Computed values

CsAuS2 (P4/mbm) was studied in PET-MAD-S 1.6+D3(BJ) (machine-learned potential), where its bulk modulus equals 30 GPa.
Within PET-OMat-S (machine-learned potential), Ge3Si (#115) is found to have a volume of 23 Å³/atom.
ScPdCuSn (#216) was studied in PET-MAD-S 1.6 (machine-learned potential) (remark: without LO-TO splitting), where its highest zone-center phonon equals 209 cm-1.
CdI2-type SnSe2 (+4.5% strain along the [11-20] axis, no transverse cell relaxation) was studied in LDA (remark: without LO-TO splitting), where its highest zone-center phonon equals 235 cm-1.
EuFeGe3 (#107) was studied in SevenNet-l3i5 (machine-learned potential) (remark: without LO-TO splitting), where its highest zone-center phonon equals 274 cm-1.
Within HSE06, AlB2P3 (P3m1) (remark: without LO-TO splitting) is found to have a highest zone-center phonon of 781 cm-1.
Within HSE06, Mg2GeO4 (#70) is found to have a calculated band gap of 5.0 eV. Measurements on Mg2GeO4 (spinel, Fd-3m) find an optical gap of 5.1 eV (film, spectroscopic ellipsometry).
InGa3AlSb5 (#160) ((0001) biaxial strain, ε = -2%) was studied in HISS, where its calculated band gap equals 1.0 eV.